{"formula": "NiTe (nickel(II) telluride)", "sg": "R3m", "case": "slab: large", "xc": "r²SCAN", "adsorption energy of F by r2SCAN [eV]": 0.18}
{"formula": "CoB (cobalt monoboride)", "sg": "Cmcm", "case": "(0 1 0) surface, slab: large", "xc": "r²SCAN", "adsorption energy of F by r2SCAN [eV]": -0.12}
{"formula": "PdNi (0001)", "sg": "R3̄m", "case": "slab: large", "xc": "r²SCAN", "adsorption energy of F by r2SCAN [eV]": 0.45}
{"formula": "Mn2AlSi", "sg": "I4/mmm", "case": "(112) surface", "xc": "r²SCAN", "adsorption energy of F by r2SCAN [eV]": -1.48}
{"formula": "Ni2PtS", "sg": "I4/mmm", "case": "(001) surface, slab: large", "xc": "r²SCAN", "adsorption energy of F by r2SCAN [eV]": 1.14}
{"formula": "GaIrFeGe (1 1 0)", "sg": "F4̄3m", "case": "slab: large", "xc": "r²SCAN", "adsorption energy of F by r2SCAN [eV]": -0.73}
{"formula": "Cu5Sb2", "sg": "R-3m", "case": "(0001) surface, slab: large", "xc": "r²SCAN", "adsorption energy of F by r2SCAN [eV]": 0.28}
{"formula": "HgTi (0 0 1)", "sg": "P4/nmm", "case": "slab: large", "xc": "r²SCAN", "adsorption energy of F by r2SCAN [eV]": -0.14}
{"formula": "Cu₄Na₃O₈ (2 0 1̄)", "sg": "P1̄", "case": "slab: large", "xc": "r²SCAN", "adsorption energy of F by r2SCAN [eV]": 1.65}
{"formula": "Zr12Au4C9Bi6", "sg": "P-3", "case": "(0001) surface", "xc": "r²SCAN", "adsorption energy of F by r2SCAN [eV]": 0.80}
{"formula": "Al₄Au₂Co₃ (0 0 1)", "sg": "I4/mmm", "case": "slab: large", "xc": "r²SCAN", "adsorption energy of F by r2SCAN [eV]": 0.76}